crystal & symmetry & case & theory & result \\
\hline
ScTe2 & Immm & - & GGA-PBEsol & a 3.889 Å; lattice parameter b 5.919 Å; cell parameter along the c axis 13.52 Å; mass density 6.408 g/cm^3; average nearest-neighbor distance ⟨dNN⟩ 2.901 Å; minimum atomic pair distance r_min 2.876 Å \\
rhombohedral CaNiO₃ & R3̄c, no. 167 & Na on the Ca site, sublattice concentration 1/8 & r²SCAN & a 5.286 Å; cell parameter along the c axis 12.38 Å; average bond length at the dopant site (3 nearest neighbors) 2.206 Å; ΔV/V (per-atom volumes) -0.528 % \\
2H-silver & - & Nb on a lattice site, Nb doping level: 4.17% & r²SCAN & a 2.902 Å; cell parameter along the c axis 4.757 Å; average bond length at the dopant site (12 nearest neighbors) 2.898 Å \\
cubic CMg₂Rh₆ & Fm3̄m, no. 225 & P on the C site, sublattice concentration 1/4 & r²SCAN & a 7.932 Å; average bond length at the dopant site (6 nearest neighbors) 2.178 Å; ΔV/V (per-atom volumes) 2.757 % \\
CoCl3 & - & sheet & GGA-PBEsol & a 5.682 Å; thickness excluding van der Waals radii 2.489 Å \\
rhombohedral Fe₉Hf₂Sc & R3̄m, no. 166 & - & r²SCAN & a 4.955 Å; cell parameter along the c axis 23.83 Å \\
Y2PdCuAl4 & Amm2 & Ni substituting for Cu, 1 in 4 & r²SCAN & a 6.852 Å; lattice parameter b 4.209 Å; cell parameter along the c axis 10.27 Å; average bond length at the dopant site (9 nearest neighbors) 2.665 Å; ΔV/V (per-atom volumes) 0.022 % \\
LaCu4Ga6 & P-6m2 & Cd substituting for Ga (12-fold site), 1 in 18 & r²SCAN & a 7.102 Å; cell parameter along the c axis 4.092 Å; average bond length at the dopant site (12 nearest neighbors) 2.908 Å; ΔV/V (per-atom volumes) 1.049 % \\
tetragonal CuGa₂Sc & P4/mmm, no. 123 & Zr on the Sc site, sublattice concentration 1/8 & r²SCAN & a 3.998 Å; cell parameter along the c axis 3.976 Å; average bond length at the dopant site (12 nearest neighbors) 2.834 Å; ΔV/V (per-atom volumes) 0.061 % \\
Sc4Ru2GaSn & R-3m & Cd substituting for Ga, 1 in 4 & r²SCAN & a 4.696 Å; cell parameter along the c axis 23.07 Å; average bond length at the dopant site (8 nearest neighbors) 2.874 Å; ΔV/V (per-atom volumes) 0.899 % \\
LaRh2Zn3 & P6/mmm & - & GGA-PBEsol & a 5.353 Å; cell parameter along the c axis 4.113 Å \\
Zr5Al4 & P63/mcm & Sn substituting for Al (13-fold site), 1 in 16 & r²SCAN & a 8.470 Å; cell parameter along the c axis 5.806 Å; average bond length at the dopant site (13 nearest neighbors) 3.189 Å; ΔV/V (per-atom volumes) 0.954 % \\